DFT results

formula  space group  system  functional  electron work function [eV]  experiment
Ti$_5$Al$_2$CN$_2$  R$\bar{3}$m, #166  (01$\bar{1}$2) face  r²SCAN  3.81  -
YAl$_3$Ge$_3$  R$\bar{3}$, #148  (11$\bar{2}$3) face  r²SCAN  3.91  -
V$_5$Ru$_2$Os  I4/mmm, #139  (116) face  r²SCAN+rVV10  4.41  -
Ba$_3$Au$_2$Sn$_3$  Cmcm, #63  (041) face  r²SCAN  2.69  -
La$_2$UTc$_2$  C2/c, #15  (010) face  r²SCAN+rVV10  3.08  -
HoPt  Pnma  (001) surface  r²SCAN  3.27  -
NiIr3Si2  P-4m2  (210) surface, no spin  r²SCAN  5.04  -
CsCl-type NiSi  -  (111) face, without spin polarization  r²SCAN  4.71  NiSi (Pnma): work function = 4.82 eV
V$_5$C$_2$  C2/m, #12  (201) face  r²SCAN  4.67  -
HfTi$_4$N  C2/c, #15  (100) face  PBEsol  3.74  -
Ti$_2$NbSn  Fm$\bar{3}$m, #225  (210) face  PBEsol  3.90  -
antiperovskite La$_3$AlN  -  (110) face  r²SCAN  2.14  -
Ta  Im-3m  (211) surface  r²SCAN  3.94  work function = 4.352 eV (bcc, single crystal, (211) face)
Nb$_6$FeAl  Pm$\bar{3}$, #200  (110) face  r²SCAN  3.51  -
Mn$_8$Rh  I4/mmm, #139  (101) face  r²SCAN  3.68  -
Nb5Sb4  I4/m  (120) surface  PBEsol  4.59  -
TcCoSi$_4$  I4/mcm, #140  (110) face, without spin polarization  r²SCAN  4.87  -
Ta$_3$AlC  Cmcm, #63  (130) face  r²SCAN  4.55  -
Fe$_8$Ga$_2$Ge  C2/m, #12  (51$\bar{1}$) face  r²SCAN  4.64  -
CoNb$_3$S$_6$  P6$_3$22, #182  (0001) face  r²SCAN  4.66  -
Fe$_6$Ge$_2$Si  P$\bar{6}$2m, #189  (30$\bar{3}$2) face  r²SCAN  4.38  -
NbBe$_2$  P6$_3$/mmc, #194  (10$\bar{1}$0) face  r²SCAN+rVV10  3.73  -
Cu$_3$GeSe$_4$  I$\bar{4}$2m, #121  (001) face  r²SCAN+rVV10  5.53  -
Hf$_4$N  Cmce, #64  (041) face  r²SCAN+rVV10  4.09  -
(11-21) BeCu4Nd surface  P-6m2, #187  -  r²SCAN  3.62  -
YIr$_2$B$_2$C  I4/mmm, #139  (112) face  r²SCAN  4.52  -
Er$_6$Ni$_2$Sn  Immm, #71  (100) face, without spin polarization  r²SCAN  2.93  -
Ni$_4$Be$_3$Si  R$\bar{3}$m, #166  (01$\bar{1}$5) face, without spin polarization  r²SCAN  4.78  -
TiMoN$_2$  P6$_3$/mmc, #194  (10$\bar{1}$0) face  r²SCAN  4.43  -
YCu$_4$Zn$_2$  I4/mmm, #139  (112) face  r²SCAN  3.80  -
Li2Y4InGe4  C2/m  (60-1) surface  r²SCAN  3.46  -
Sc$_4$FeAl$_3$  Im$\bar{3}$m, #229  (211) face  r²SCAN  3.25  -